Calculated properties

Within PBEsol, wurtzite-structure GaN containing 16.7 at.% zinc and 16.7 at.% hafnium relative to total cations ((0001) film at +2% biaxial strain, one quasi-random Ga32Zn8Hf8N48 cell, uniform polarization reversal through the layered hexagonal structure) (remark: not checked against measurements) is found to have a switching barrier of 268.5 meV per formula unit, an energy of the reversed state relative to the start, with the dopants left in place of -3.3 meV per formula unit and a spontaneous polarization (half the charge switched along c) of 113.6 μC/cm².

Within LDA, vacancy-compensated Sr-doped Pca2₁ HfO₂, Sr on 6.25% of cation sites and vacancies on 3.12% of O sites ((001) film at +2% biaxial strain, one quasi-random Hf30Sr2O62 cell, lowest unconstrained path found for polarization reversal in 32 formula units) (remark: not checked against measurements; the path passes a structure below both polar states) is found to have a switching barrier of 27.5 meV per formula unit.

La,Ta-codoped polar orthorhombic HfO₂ (Pca2₁) with 6.25% La and 6.25% Ta on the cation sites ((001) film at -2% biaxial strain, one quasi-random Hf28La2Ta2O64 cell, uniform polarization reversal with oxygen crossing the cation planes, through Pbcm) was studied in LDA (remark: not checked against measurements), where its switching barrier equals 136.1 meV per formula unit, its energy of the reversed state relative to the start, with the dopants left in place equals 0.2 meV per formula unit and its spontaneous polarization (half the charge switched along c) equals 68.6 μC/cm².

Ge,Ti-codoped polar orthorhombic Hf₀.₅Zr₀.₅O₂ (Pca2₁) with 6.25% Ge and 6.25% Ti on the cation sites (stress-free, one quasi-random Hf14Zr14Ge2Ti2O64 cell, uniform polarization reversal through the tetragonal structure) was studied in PBEsol (remark: not checked against measurements), where its switching barrier equals 34.3 meV per formula unit, its energy of the reversed state relative to the start, with the dopants left in place equals 7.9 meV per formula unit and its spontaneous polarization (half the charge switched along c) equals 44.1 μC/cm².